Simulation summary

compound; symmetry; case; functional; remark; result
(11-20) InGa3BP5 surface; R3m, no. 160; film 3.8 angstroms in thickness; HSE; -; "nearest-neighbor distance averaged over all atoms 2.189 Å; film thickness measured between the outermost atomic centers 2.825 Å; min. internuclear distance 1.871 Å"
NiTeS; P3m1, no. 156; -; r2SCAN+D3(BJ); -; formation energy from the elements -0.32 eV/atom
Ti2Mn3Te4; Cm, no. 8; -; HSE; doubtful; magnetic moment per atom 1.00 μB per atom
AgBSe2; I-42d, no. 122; -; PET-MAD-S 1.6+D3(BJ) (machine-learned potential); without LO-TO splitting; highest-frequency Γ mode without LO–TO splitting 576 cm⁻¹